{"compound": "β-Si3N4", "system": "O–Al defect pair (O_i–Al_Si), most stable geometry for each charge state", "method": "HSE06", "remark": "the supercell may bias an open shell's anisotropy; a charge isn't stable at this strain; not checked against measurements", "change in defect formation energy at -2% biaxial strain in the (001) plane for charge state +1, with the Fermi level at the VBM [meV]": 444}
{"compound": "wurtzite ZnO", "space_group": "P6_3mc", "system": "H–Cu defect pair (H_i–Cu_Zn), most stable geometry for each charge state", "method": "HSE06", "remark": "it may have changed its form; not checked against measurements", "change in defect formation energy at -2% biaxial strain in the (001) plane for charge state 0 [meV]": 109}